{"compound": "clean Ti(0001)", "system": "ordered monolayer of the carboxylic acid C7H6O2 (R-COOH → RCOO* + ½ H2, R = phenyl), 2-molecule cell, 3.85 molecules/nm²", "method": "r2SCAN+rVV10 on rev-vdW-DF2 geometries", "remark": "not checked against measurements; r2SCAN+rVV10's magnetism here may be an artefact", "bare-substrate work function [eV]": 4.62}
{"compound": "clean Rh(111)", "system": "ordered monolayer of the alcohol C18H38O (R-OH → RO* + ½ H2, R = octadecyl), 1-molecule cell, 5.36 molecules/nm²", "method": "optB88-vdW on rev-vdW-DF2 geometries", "remark": "not checked against measurements; noisy by about 0.05 eV", "bare-substrate work function [eV]": 5.47}
{"compound": "clean Re(0001)", "system": "ordered monolayer of the amine C6H7N (R-NH2 → RNH2*, R = phenyl), 2-molecule cell, 5.08 molecules/nm²", "method": "r2SCAN+rVV10 on rev-vdW-DF2 geometries", "remark": "not checked against measurements", "bare-substrate work function [eV]": 5.18}
{"compound": "bare β-Mo2N(001)", "system": "ordered monolayer of the amine C4H11N (R-NH2 → RNH2*, R = butyl), 3.69 molecules per nm², 2 per cell", "method": "rev-vdW-DF2", "remark": "not checked against measurements; r2SCAN+rVV10's magnetism here may be an artefact", "bare-substrate work function [eV]": 4.14}